Q: What does PBE give for 3C-SiC (+1% biaxial strain in the (001) plane)?
A: The lowest zone-centre optic mode frequency (negative when imaginary) is 762.0 cm-1, the average high-frequency dielectric constant is 7.045, the mean long-wavelength refractive index is 2.654 and the birefringence Δn (ne − no) is -0.013.
Measurements on unstrained SiC (3C, F-43m) find an electronic permittivity of 6.5. Measurements on unstrained SiC (hexagonal (synthetic moissanite), P63mc) find a size of the birefringence of 0.043 (single crystal, at 589 nm). Measurements on unstrained SiC (β, F-43m) find a refractive index of 2.576 (polycrystal, at 1152 nm, CVD).

Q: What does EAM (force field) give for CuWMoAl [F4̄3m, cubic]?
A: The lowest zone-centre optic mode frequency (negative when imaginary) is 158.7 cm-1.

Q: What does optB88-vdW give for BaAgBi [P6₃/mmc, hexagonal] (at 0.5 GPa)?
A: The lowest zone-centre optic mode frequency (negative when imaginary) is 11.86 cm-1.

Q: What does PBEsol give for anatase HfO₂?
A: The lowest zone-centre optic mode frequency (negative when imaginary) is 117.5 cm-1.

Task: estimate the PBE result for TaNb₂Ru₃ [P4/mmm, tetragonal].
Answer: lowest zone-centre optic mode frequency (negative when imaginary) -80.07 cm-1

Q: What does PBE give for GaAs (+1.5% uniaxial strain along [110])?
A: The lowest zone-centre optic mode frequency (negative when imaginary) is 246.1 cm-1.

Task: estimate the PET-OMat-S (machine-learned potential) result for AuAgSn₂ [P6̄m2, hexagonal].
Answer: lowest zone-centre optic mode frequency (negative when imaginary) 35.97 cm-1

Task: estimate the PBEsol result for Rb₂Ca₂AsSb [P4mm, tetragonal] (+1% biaxial strain in the (001) plane).
Answer: lowest zone-centre optic mode frequency (negative when imaginary) 39.61 cm-1